Compound  Symmetry  Method  Volume per atom [Å^3/atom]
Zr₄AuCu  Cmmm  vdW-DF3-opt2  20.0